Task: estimate the r2SCAN meta-GGA result for tetragonal La1 Mg1 Sb1 (I4/mmm).
Answer: calculated density 5.59 g cm⁻³, energy relative to the most stable decomposition products 69 meV/atom and density of states at the Fermi level 0.38 per eV per atom

Q: What does r2SCAN meta-GGA give for orthorhombic Ba1 Cu2 Zn3 (Cmcm)?
A: The calculated density is 6.89 g cm⁻³, the energy relative to the most stable decomposition products is -27 meV/atom, the cohesive energy (E_coh) is 2.56 eV per atom and the density of states at the Fermi level is 0.48 per eV per atom.